We ran GGA-PBEsol on the (001) surface of FeCo4Ni8 in C2/m (10.1 Å film) and found that its surface energy per unit area is 3.13 J/m^2.
When a substitutional lithium impurity at the platinum site (Li_Pt) in L12 MnPt3 (on 1 of 24 sublattice sites) is calculated with HSEsol (remark: doubtful: the cells may be in different spin or electronic states, so their differences needn't come from the stated change), the cell spin magnetic moment is 37.64 μB.
When tetragonal Ti5WRu4 in P4/mmm, No. 123 is calculated with optB88-vdW, the near-Fermi-level density of states (DOS, window half-width ≈ 0.2 eV) is 0.517 states/eV per atom.
Measurements on YCuO2 (phase not stated) find an optical gap of 3.5 eV. When 2H-YCuO2 is calculated with HSE, the calculated bandgap energy is 3.96 eV.